Calculated properties

compound & symmetry & case & method & remark & result \\
\hline
Si-N bond breaking by acid hydrolysis (H₃O⁺ in water, Si3N4 cluster model Si(OH)₃-NHSi(OH)₃) & - & 3 additional explicit H₂O, etchant at 1 mol L⁻¹, associative reaction path & LC-ωPBE-D3(BJ)/SMD//B3LYP-D4 & this method missed its lab check; ωB97M-V's Si-N barriers are far below those from measured etch rates & Gibbs energy barrier at 25 °C (largest rise from the reactants or any minimum reached first) 44.1 kJ/mol; log10 of the Eyring rate per bond in s⁻¹ (25 °C, 1 mol/L of etchant) 5.1 \\
BF₃ adsorbed on the clean m-ZrO₂(-111) surface & - & molecular adsorbate, areal density 0.75 nm⁻² & r²SCAN+rVV10 & - & shortest bond from adsorbate F to surface Zr 2.26 Å; shortest bond from adsorbate B to surface O 1.41 Å; largest change in B-F bond length on adsorption 0.186 Å \\
cubic LiPd₂Sn & Fm-3m, #225 & (111) single crystal, transport along [10-1], fully diffuse surface scattering (p = 0) & r²SCAN + a Boltzmann size-effect model & not checked against measurements; its bulk resistivity comes from a calculation that missed its lab check; the phonons aren't converged; the lattice has imaginary phonons at 295 K in one or more functionals & square-wire resistivity at 295 K (5 nm wide) 27.0 μΩ cm; square-wire resistivity at 295 K (10 nm wide) 18.1 μΩ cm; square-wire resistivity at 295 K (20 nm wide) 13.5 μΩ cm \\
orthorhombic Cu₄Na₃S₄ & Pbam, #55 & at the r2SCAN equilibrium geometry, lattice constants ordered c < a < b & HSE06 + Boltzmann transport with a constant mean free path & the same calculation in r2SCAN missed its lab check; the mean Hall coefficient's sign depends on the scattering that is assumed; so anisotropic that a polycrystal's value can lie far from the mean; numerically unsure, as it hardly conducts in one direction & apparent carrier density from the size of the mean Hall coefficient at 295 K 0.0975 ×10²² cm⁻³ \\
bixbyite In₂O₃ & Ia-3, #206 & Feᵢ defect, net charge: +3, unpaired electrons: 5, free-carrier scattering omitted & r²SCAN + T-matrix and Boltzmann transport & this method missed its lab check on dopants that give free carriers; the defect's scattering is probably a little low; leaves out scattering by the defect's spin or reorientation; rough, as it's largely extrapolated to long waves & lattice thermal conductivity at 300 K (1e21 defects/cm³) 2.76 W/(m K) \\
wurtzite CdSe & - & Clᵢ defect & DD-RSH-CAM & a lower state may be missing; a charge may not be stable; a further charge may be stable; the guest may have taken a host atom's site; this method missed its lab check & highest stable charge 2 e \\
α-quartz O₂Si & - & Va_{O}-mediated N_{O} diffusion, path: the lowest for long-range travel along one line, charge -1 & r2SCAN & a rival form or path lies close; not checked against measurements & lowest principal value of the saddle's elastic dipole less the ground state's orientation average (positive if it expands the crystal) -14.0 eV; middle principal value of the saddle's elastic dipole less the ground state's orientation average (positive if it expands the crystal) 3.0 eV; highest principal value of the saddle's elastic dipole less the ground state's orientation average (positive if it expands the crystal) 7.4 eV \\
overall ALD reaction MoO₂I₂(g) + 2 SiH₄(g) → Mo(s) + 2 SiO(g) + 3 H₂(g) + 2 HI(g) & - & - & ωB97M(2) with measured sublimation enthalpies & the same calculation in ωB97M-V missed its lab check & reaction enthalpy at 298 K 2.45 eV \\
bare C54-TiSi2(001) & - & tetrakis(ethylmethylamido)hafnium adsorbed, 1.57 nm² cell & RPBE//r²SCAN+rVV10 & not checked against measurements; includes a rearrangement of the surface; the slab has a lower form & molecular adsorption energy (negative if bound) 0.09 eV \\
gas-phase electron-impact dissociative ionization e + Ta(O)H → TaO⁺ + H + 2e & - & - & PBE0-D3(BJ)//ωB97X-D3(BJ) & not checked against measurements; a ground state's spin is unsure & thermochemical threshold energy at 0 K 10.46 eV \\
bare Cu(111) & - & reaction HfCp(NMe2)3 → C11H22HfN3* + H* (by C-H scission; HfCp(NMe2)3 = (cyclopentadienyl)tris(dimethylamido)hafnium) at a full inhibitor layer of aniline (bound by aniline → C6H6N* + ½ H2; 5.4 per nm²), less one molecule per cell,, 1.48 nm² cell, gas at 10 Pa & transition-state theory on optB88-vdW//r²SCAN+rVV10 & not checked against measurements; an unconfirmed saddle; with estimated vibrations & Arrhenius activation energy of the reaction from the adsorbed state (250 °C) 2.25 eV; log10 of the rate constant of the reaction from the adsorbed state in s⁻¹ (250 °C) -9.0; log10 of the reaction probability per collision (250 °C) -21.3 \\
Cl + Lu system (two neutral atoms in free space) & - & collision: head-on, energy: CM frame, electronic state: lowest found & scalar-relativistic r²SCAN & not checked against measurements & distance of closest approach (at 1 eV) 1.730 Å; distance of closest approach (at 3 eV) 1.673 Å; distance of closest approach (at 10 eV) 1.537 Å; distance of closest approach (at 30 eV) 1.331 Å; distance of closest approach (at 100 eV) 1.053 Å; distance of closest approach (at 300 eV) 0.815 Å \\
amorphous multicomponent oxide with In, Ga and Zn cations in a mole ratio of 4:2:3 & - & In atom (bonded to 6 O; to 5 O without the defect; 3.93 Å from the defect) at interstitial H (charge -1; as H on metal; nearest metals In at 1.9 Å, Ga at 2.0 Å, Ga at 2.1 Å, Ga at 2.8 Å and Zn at 3.4 Å) & r2SCAN & not checked against measurements; a learned potential made the glass; usually not the lowest form at this charge; without the cell's charged background, about 0.2 eV higher per unit of positive charge; with the core hole its sign may differ & initial-state In 1s binding-energy shift (relative to its element's mean in the defect-free film) 0.38 eV; initial-state In 1s binding-energy shift (relative to the same atom without the defect) 0.01 eV \\
fluorosilicate glass (SiOF) with 7% F (modelled as Si36F8O68) & - & one He atom, at one cell's bottleneck, in a ring of 8 Si and 8 O atoms, centred 2.41 Å from the nearest atom of the undisturbed glass, closest contact He to O 2.52 Å & transition-state theory on r²SCAN+rVV10 & not checked against measurements; the glass is a bond-switching model; uncertain by an order of magnitude or more; a real film may be far more permeable & log10 of the permeability in mol/(m s Pa) (that cell's, dilute gas, 25 °C) -14.4; log10 of the permeability in mol/(m s Pa) (that cell's, dilute gas, 200 °C) -13.8; log10 of the permeability in mol/(m s Pa) (that cell's, dilute gas, 400 °C) -13.5; log10 of the permeability in mol/(m s Pa) (that cell's, dilute gas, 900 °C) -13.1 \\
three-coordinated Si bonded to one Ge, one O and one Si near the interface of HfO₂/SiO₂ on Si₀.₅Ge₀.₅(001) biaxially strained to Si & - & 0.7 Å into the Si0.5Ge0.5 from interface 1, the upper (001) face of Si0.5Ge0.5 against SiO2, total charge 0, reaction: Si• + H2O → Si-OH + H & HISS & one path at one site in one model; the released atom ends up bonded, not free; the products have a lower arrangement; not checked against measurements & energy of the final state relative to the neutral dangling bond alone and H2O in the gas -0.17 eV \\
wurtzite GaN alloyed with La at 8.33% of the cation sites & - & (0001) film, equibiaxial strain -2%, one SQS realization, cell contents Ga₄₄La₄N₄₈ & r²SCAN+rVV10 & this method missed its lab check & optical permittivity perpendicular to c 5.70; optical permittivity along c 6.00 \\
amorphous InGaZnO4 & - & O atom (neighbours Ga at 1.88 Å (which has 4 O), Zn at 1.97 Å (4 O), In at 2.06 Å (4 O); 2.78 Å from the defect) at an O vacancy (charge +2; the missing O was bonded to 3 In and 1 Ga; nearest metals Ga at 2.1 Å, In at 2.3 Å, In at 2.4 Å, In at 2.5 Å and Zn at 3.1 Å), 1 eV broadening, energy scale calibrated to ZnO's measured peak & r²SCAN with a full core hole & not checked against measurements; a learned potential made the glass; includes a lasting rearrangement of the glass & peak cross-section of the O K-edge absorption (1st of 2 peaks) 1.18 Mb; peak cross-section of the O K-edge absorption (2nd of 2 peaks) 0.82 Mb \\
gas-phase dissociative ionization e⁻ + WCp(CO)2 → W(CO)2⁺ + Cp + 2 e⁻ & - & - & B2GP-PLYP-D3(BJ)//ωB97X-D3(BJ) & not checked against measurements; a ground state's spin is unsure & thermochemical threshold energy at 0 K 12.43 eV \\
beta-Si3N4 & P63/m & C on N's site next to C on Si's site, charge +2, C1 but nearly Cs symmetry, local vibrational mode: the 3rd highest of 3, shared by the defect's C and C, in a phonon gap & PBEsol at r²SCAN's lattice & its lab check passed, but had no case like this; may lie within the host's longitudinal optical band & harmonic wavenumber 740 cm-1 \\
amorphous Al₂O₃ film surface with an areal OH density of 7.2/nm² & - & reaction O-H* + MoO2Cl2 → O-MoO2Cl* + HCl at a full inhibitor layer of hexamethyldisilazane (bound by SiMe3(NHSiMe3) + H* → SiC3H9* + SiC3H11N; 2.7 per nm²), less one molecule per cell,, surface cell area 1.11 nm² & optB88-vdW//r²SCAN+rVV10 & not checked against measurements; one patch of a glass that a learned potential made; the slab has a lower form & transition-state energy (relative to the separated reactants) -0.07 eV; activation barrier (from the adsorbed state) 1.13 eV; reaction energy (from the separated reactants to the adsorbed products) -0.72 eV; reaction energy (from the separated reactants to the separated products) -0.29 eV \\
monoclinic ordered Sc₀.₁₂₅Al₀.₈₇₅N & Cm, #8 & Sb_{Al} defect, ordered alloy, Wyckoff position 2a, neighbors: 4 N, mean distance 1.91 Å, optimal growth conditions for incorporation on this site, element-referenced chemical potentials Sb: 0 eV, Al: -2.23 eV & r²SCAN with HSE06 band edges & the host itself is unstable; the chemical potentials are unsure; not checked against measurements & formation energy with Fermi level in mid gap 3.68 eV \\
bare (100) face of TiN & - & C atom (in C4F5; bonded to 2 C and F) of reacted hexafluorobutadiene (split into C4F5 (on Ti) and F (on Ti)), θ = 0.86 nm⁻² & PBEsol ΔSCF on r²SCAN+rVV10 geometries & its lab check passed, but had no case like this; other products may be lower & core-level C 1s binding energy (from the Fermi level, calibrated to one measured line) 287.23 eV \\
HfCl₄ on GaN(10-10) with each top-layer Ga capped by one F and each top-layer N by one H & - & coverage 1.01 per nm², reacted: HfFCl4 (with F from the surface, on F and Ga) & RPBE-D3//r²SCAN+rVV10 & not checked against measurements; other products may be lower & reactive adsorption energy from the gas (negative if exothermic) -1.30 eV \\
gas-phase dissociative ionization e⁻ + Mo(PhEt)2 → Mo(PhEt)⁺ + PhEt + 2 e⁻ & - & PhEt: ethylbenzene & r²SCAN-D4//ωB97X-D3(BJ) & not checked against measurements & thermochemical threshold energy at 0 K 9.33 eV \\
amorphous In-Ga-Zn oxide (In:Ga:Zn = 10:1:1) & - & O atom (bonded to 2 In, 1 Ga and 1 Zn at 1.83 to 2.22 Å), defect-free, quenched sample 2 & HSE06 on r²SCAN geometries & such values missed their lab check; a learned potential made the glass; the sign means little, as η is near 1 & quadrupole coupling C_Q of ¹⁷O 2.22 MHz \\
one scandium atom incorporated on the molybdenum sublattice of tetragonal MoSi₂ at 1.1 Å below the silicon-terminated (112) face & - & - & rev-vdW-DF2 & this method missed its lab check on pure metals & substitution energy (Sc taken from solid Sc, Mo returned to solid Mo) 0.39 eV; segregation energy (from the like site 5.0 Å deep, negative if this site is favored) -0.88 eV \\
diamond (C) & - & Cu_{C} defect, q = +1, S = 1, approx. C3v & DD-PBE0 on HSE06 geometries & - & net spin on all the C atoms 1.60 electrons; net spin on all the Cu atoms 0.40 electrons \\
gaseous Al(allyl)Me2 & - & name: (allyl)dimethylaluminium & r²SCAN-D4//ωB97X-D3(BJ) & not checked against measurements & vertical ionization energy 8.40 eV; adiabatic ionization energy 7.62 eV \\
the gas-phase dissociative ionization e⁻ + GeO(OH)2 → GeO(OH) + OH⁺ + 2 e⁻ & - & - & ωB97M-V//ωB97X-D3(BJ) & not checked against measurements & thermochemical threshold energy at 0 K 16.79 eV \\
gaseous GaMe(dmae) & - & name: (2-dimethylaminoethoxo)(methyl)gallium & ωB97M-V//ωB97X-D3(BJ) & - & Ga 4p share of the orbital emptied by vertical ionization 35 %; Ga 4s share of the orbital emptied by vertical ionization 27 %; C 2p share of the orbital emptied by vertical ionization 13 %; O 2p share of the orbital emptied by vertical ionization 9 %; share of the orbital emptied by vertical ionization that lies outside the free atoms' occupied shells 7 %; root-mean-square radius of the orbital emptied by vertical ionization 1.9 Å \\
gas-phase reaction In(NHtBu)3 → In(NH2)(NHtBu)2 + Me2C=CH2 & - & - & r²SCAN-D4//PBE0-D3(BJ) & not checked against measurements & reaction enthalpy at 298 K 62.2 kJ/mol \\
clean Ru(0001) & - & reaction CoCp(CO)2 → Co(C5H5)(CO)* + CO* (CoCp(CO)2 = dicarbonyl(cyclopentadienyl)cobalt) at a full inhibitor layer of bis(dimethylamino)dimethylsilane (bound by SiMe2(NMe2)2 → SiC6H17N2* + ½ H2; 1.9 per nm²), surface cell area 1.57 nm² & rev-vdW-DF2//r²SCAN+rVV10 & not checked against measurements; the inhibitors move aside, over an unknown barrier; the top may be a constrained point on the way into the layer & transition-state energy (relative to the separated reactants) -0.10 eV \\